Calculated properties

Compound, Symmetry, System, Functional, Remark, Result
"SiMe3(NEt2) adsorbed on TiN(111), with a full layer of NH in the places of the next N", -, "coverage 1.08 per nm², intact", r²SCAN+rVV10, an idealized termination, net charge of the adsorbed species by Bader partitioning 0.00 e; adsorbate-induced work function change 0.03 eV
beta-silicon nitride, -, "carbon interstitial (Cᵢ), charge 0, spin 1, about Cs symmetry, nucleus: N with 3 Si at 1.72 to 1.74 Å, 4.03 Å from the atom with the most spin, mean of 2 alike", HSE06, -, isotropic part of the nitrogen-14 hyperfine tensor 1.20 MHz; ¹⁴N anisotropic hyperfine constant b (A∥ = a + 2b) 0.44 MHz; quadrupolar coupling constant C_Q for nitrogen-14 -2.30 MHz; quadrupole asymmetry parameter 0.06; net unpaired spin inside the atomic Voronoi polyhedron 0.014 electrons; s contribution to the site's PAW-sphere spin magnetisation 0.001 electrons
gas-phase dissociative ionization e⁻ + TaCl4(dmp) → TaCl4⁺ + dmp + 2 e⁻, -, dmp: 3-dimethylaminopropyl, r²SCAN-D4//ωB97X-D3(BJ), not checked against measurements, thermodynamic threshold energy at 0 K 10.04 eV
amorphous oxide with a metal composition of In:Ga:Zn = 3:1:1, -, "Ga atom (bonded to 5 O; 3.38 Å from the defect) at interstitial H (charge -1; as a hydroxyl; nearest metals Ga at 2.5 Å, In at 2.7 Å, In at 3.0 Å, In at 3.0 Å and In at 3.3 Å)", LAK on r²SCAN geometries, "such values missed their lab check; a learned potential made the glass; it may ionize in a larger cell; metals trap two of the electrons, and in HSE06 such forms are almost never as stable as charge +1; includes a lasting rearrangement of the glass", ⁷¹Ga NMR quadrupolar coupling parameter C_Q -11.5 MHz
amorphous SiO2 on rutile SnO2(101), -, O atom (bonded to 2 Si at 1.63 to 1.65 Å with an angle of 146°; 0.3 Å into the amorphous SiO2 from the interface) in a stack, r²SCAN ΔSCF on HSE06 geometries, atoms' shifts narrowly missed their lab check; one small model of the interface; includes this model's interface dipole, core-level O 1s binding-energy shift (relative to the mean line inside the rutile SnO2) 1.37 eV
reaction HCl* → Cl* + H* on Si/Ti-terminated C54-TiSi2(131) (axes a < b < c), -, -, optB88-vdW//rev-vdW-DF2, "the same calculation in rev-vdW-DF2 missed its lab check; probably too high; no saddle, as the path falls straight to the products; a reactant or product has no intact minimum", E_max(proposed path) − E(gas-phase reactant) -0.72 eV
bare Al(111), -, "O atom (bonded to H, and to 3 Al of the surface) of intact adsorbed OH, coverage 0.91 per nm²", r²SCAN ΔSCF on r²SCAN+rVV10 geometries, "its lab check passed, but had no case like this", binding energy E_b of the oxygen 1s level with respect to the Fermi energy after calibration to one experimental line 533.18 eV
monoclinic hafnia, -, "hafnium self-interstitial (Hfᵢ), charge +3, spin 1/2, about C1 symmetry, nucleus: Hf with 7 O at 2.02 to 2.38 Å and 1 Hf at 2.56 Å, part of the defect and with the most spin", r²SCAN on HSE06 geometries, "hardly checked against measurements for such a metal; the orbital term is left out, and may be large; the isotropic part lacks core polarization", ¹⁷⁷Hf Fermi contact hyperfine interaction -4.67 MHz; ¹⁷⁷Hf anisotropic hyperfine parameter b (A∥ = a + 2b) 13.7 MHz
wurtzite AlN, P63mc, "Ir on Al's site, in its lowest form at each charge", DD-r²SCAN, not checked against measurements, "relaxation volume in charge state +2 with the Fermi level at the valence band maximum 4.3 Å^3; relaxation volume of the defect with charge +2, electron chemical potential at the CBM 18.4 Å^3; formation energy shift per percent of tensile biaxial (001) strain, q = +2, at E_F = E_V 42 meV/%; strain derivative of the defect formation energy under uniaxial tension along [100], charge state +2, Fermi level at the VBM 15 meV/%"
"Sr and Zr co-doped wurtzite AlN (8.33% and 8.33% of cation sites, respectively)", -, "relaxed lattice parameters and positions (zero stress), one Al₄₀Sr₄Zr₄N₄₈ SQS, no configurational averaging", LDA, the same calculation in r2SCAN+rVV10 missed its lab check, k_t^2 8.3 %
BaRh₃Pb₆, "Cmcm, No. 63", "crystal structure from r2SCAN, cell edges c, a, b in order of increasing length", HSE06, -, "a-axis ρ₀λ figure of merit in the constant-mean-free-path approximation 27.5 ×10⁻¹⁶ Ω m²; ρ₀λ product along b (constant mean free path approximation) 152 ×10⁻¹⁶ Ω m²; ρλ along the c axis at constant λ 13.8 ×10⁻¹⁶ Ω m²; resistivity times electron mean free path (same λ for all states, from the directional mean of the conductivity) 26.0 ×10⁻¹⁶ Ω m²"
gaseous AsH2(NMe2), -, name: (dimethylamino)arsine, binary-encounter-Bethe (BEB) theory on Hartree-Fock orbitals with an ωB97M-V threshold, not checked against measurements, "k_iz (Maxwellian, T_e = 2 eV) 4.7e-16 m³/s; k_iz (Maxwellian, T_e = 3 eV) 3.2e-15 m³/s; k_iz (Maxwellian, T_e = 5 eV) 1.9e-14 m³/s; k_iz (Maxwellian, T_e = 10 eV) 9.1e-14 m³/s"
"Pca2_1 ZrO₂:(La,Ce) with 6.25% La and 3.12% Ce on the cation sublattice and 1.56% charge-compensating V_O on the O sublattice", -, "zero external stress, single Zr₂₉La₂CeO₆₃ SQS cell, concerted ferroelectric switching by O migration across the cation layers via Pbcm", r²SCAN+rVV10, -, transition-state volume per cation 34.07 Å^3; computed bandgap (at the transition state) 2.19 eV
phosphosilicate glass with one P to eight Si (modelled as Si32P4O74), -, "one NH3 molecule, at one cell's lowest site, centred 2.41 Å from the nearest atom of the undisturbed glass, closest contact H to O 1.80 Å, at rest", r²SCAN+rVV10, the glass is a bond-switching model, 7th highest harmonic vibrational wavenumber of the guest in the rigid glass 790 cm⁻¹; 8th highest harmonic vibrational wavenumber of the guest in the rigid glass 730 cm⁻¹; 9th highest harmonic vibrational wavenumber of the guest in the rigid glass 400 cm⁻¹; 10th highest harmonic vibrational wavenumber of the guest in the rigid glass 340 cm⁻¹; 11th highest harmonic vibrational wavenumber of the guest in the rigid glass 300 cm⁻¹; 12th highest harmonic vibrational wavenumber of the guest in the rigid glass 180 cm⁻¹
CH₂NH₂(ads) → CHNH₂(ads) + H(ads) on Si-terminated tetragonal MoSi₂(112), -, -, harmonic transition-state theory on rev-vdW-DF2, this method missed its lab check on barriers, log10 k_f(200 °C) in s⁻¹ -1.2; log10 k_f(300 °C) in s⁻¹ 1.2; log10 k_f(400 °C) in s⁻¹ 2.9
amorphous oxide with a metal composition of In:Ga:Zn = 1:2:1, -, "Ga atom (bonded to 4 O; 3.25 Å from the defect) at an O vacancy (charge 0; the missing O was bonded to 3 Ga; nearest metals Ga at 1.6 Å, Ga at 1.6 Å, Ga at 2.4 Å, Ga at 3.2 Å and Zn at 3.4 Å)", HSE06 on r²SCAN geometries, such values missed their lab check; a learned potential made the glass, ⁷¹Ga NMR quadrupolar coupling parameter C_Q -19.9 MHz
defect complex of N_O and H near the interface of amorphous HfO₂ on amorphous InGaZn₄O₇, -, "in the amorphous InGaZn₄O₇, 0.5 Å away from interface 1", HISS, one site in one model; not checked against measurements, "energy gain on capture of a free H atom (positive if bound) without change of the charge state 0 4.23 eV; E_bind of H (isolated-atom reference, positive = stable against loss of the atom), E_F at the amorphous InGaZn₄O₇ CBM 3.10 eV"
rhombohedral molybdenum disulphide, -, "carbon incorporated on the sulfur sublattice (CS), 3a site, 3-fold coordinated by Mo, average neighbour distance 2.40 Å, with elemental reservoirs", HSE06, not checked against measurements, ΔH_f (E_F = E_VBM + E_g/2) 3.86 eV; q minimizing the formation energy E_f(q) at E_F = E_g/2 above the VBM -1 e; energy of formation for net charge 0 with the electron chemical potential at the VBM 3.89 eV; energy of formation for net charge -1 with the electron chemical potential at the VBM 4.53 eV
fully OH-covered 4H-SiC(0001) with one OH on each top Si site, -, "reaction O-H* + MoOCl4 → O-MoCl4(OH)*, 10 Pa gas pressure, 0.98 nm² cell", transition-state theory on r²SCAN+rVV10, "this method missed its lab check on sticking probabilities; a lower path may exist; an electron probably moves on adsorption; on the hexagonally stacked one of this polytype's two terraces; the product can fall back, so it assumes a further step that takes 1 s; with estimated vibrations", "log10 of net reaction events per site per second at 150 °C, disregarding competing reactions -22.4; log10 of net reaction events per site per second at 250 °C, disregarding competing reactions -20.9; log10 of net reaction events per site per second at 350 °C, disregarding competing reactions -19.9; log10 of net reaction events per site per second at 450 °C, disregarding competing reactions -19.2"
β-gallium(III) oxide, "C2/m, No. 12", "oxygen self-interstitial (Oᵢ), charge -1, spin 1/2, about Ci symmetry, nucleus: O with 3 Ga at 1.87 to 1.93 Å and 1 O at 2.13 Å, 2.13 Å from the atom with the most spin, mean of 2 alike", DD-PBE0 on HSE06 geometries, this charge is never the stable one, a_iso(¹⁷O) -53.0 MHz; ¹⁷O axial hyperfine parameter b with A∥ = a + 2b -29.5 MHz; C_Q(¹⁷O) 3.13 MHz; net unpaired spin inside the atomic Voronoi polyhedron 0.162 electrons
pristine NiSi(010) in the Pnma setting with b as the smallest lattice parameter, -, "surface Ni atom (bonded to 5 Si, and to Al of the adsorbate; 0.1 Å below the adsorbate-free surface's top heavy atom) beside reacted AlEt3 (split into C4H10Al (on Ni) and C2H5 (on Si)), adsorbed at a surface density of 0.89 × 10¹⁴ per cm²", r²SCAN on r²SCAN+rVV10 geometries, "the thin slab distorts; the surface is metastable, as it has a lower form; other products may be lower", Ni Bader charge (ground state) -0.61 e; atoms-in-molecules (AIM) charge on Ni with the core vacancy present and its charge counted -0.18 e
amorphous InGaZnO4 of low density (4.75 g/cm³), -, "In atom (bonded to 5 O; 3.69 Å from the defect) at interstitial H (charge +1; as a hydroxyl; nearest metals Ga at 2.4 Å, Ga at 2.6 Å, Zn at 2.7 Å, Zn at 2.9 Å and In at 3.2 Å)", r2SCAN, "such values missed their lab check, which had only other elements; a learned potential made the glass; the sign means little, as η is near 1", ¹¹⁵In C_Q -278 MHz; η (EFG) 0.92
gas-phase oxidative addition Rh(MeCp) + SiH2Cl2 → RhH(SiHCl2)(MeCp), -, -, ωB97X-D3(BJ), -, Hirshfeld charge of Rh in the first reactant 0.23 e; reacting Si-H bond distance in reactant 2 1.47 Å; second-reactant Mayer bond order for the Si–H bond that undergoes reaction 0.94; Hirshfeld charge on Si in the second reactant 0.35 e
monoclinic zirconium dioxide, "P2₁/c, No. 14", -, optB88-vdW//rev-vdW-DF2, not checked against measurements, Gibbs free energy of formation at 200 °C from solid Zr and O₂ gas at 1 bar (harmonic approximation) -3.404 eV atom⁻¹; Gibbs free energy of formation at 300 °C from solid Zr and O₂ gas at 1 bar (harmonic approximation) -3.340 eV atom⁻¹; Gibbs free energy of formation at 400 °C from solid Zr and O₂ gas at 1 bar (harmonic approximation) -3.276 eV atom⁻¹